First-principles data

Compound & System & Theory & Remark & Result \\
\hline
reaction Ru(EtCp)(dmpd)* → Ru(cyclo[C(CHCH3)CHCHCHCH])(dmpd)* + H* on Ru(10-11) & dmpd: 2,4-dimethylpentadienyl & harmonic transition-state theory on r²SCAN+rVV10//rev-vdW-DF2 & the same calculation in rev-vdW-DF2 missed its lab check on barriers & log10 of the forward rate constant in s⁻¹ (200 °C) 10.3; log10 of the forward rate constant in s⁻¹ (300 °C) 10.8; log10 of the forward rate constant in s⁻¹ (400 °C) 11.1; log10 of the reaction probability per collision from the gas (300 °C) 0.0 \\
loss of one F atom from adsorbed MoO$_2$F$_2$ to the Mo(110) surface, leaving MoO$_2$F* and F*, at a hydrogen precoverage of 10.7 atoms per nm² & slab area 1.12 × 10⁻¹⁴ cm² per cell & harmonic transition-state theory on r²SCAN+rVV10//rev-vdW-DF2 & the same calculation in rev-vdW-DF2 missed its lab check on clean surfaces' barriers; may be too fast, as any rise to the separated fragments isn't counted & log10 of the forward rate constant in s⁻¹ (200 °C) 9.4; log10 of the forward rate constant in s⁻¹ (300 °C) 10.1; log10 of the forward rate constant in s⁻¹ (400 °C) 10.5; log10 of the reaction probability per collision from the gas (300 °C, if the layer doesn't block it) 0.0 \\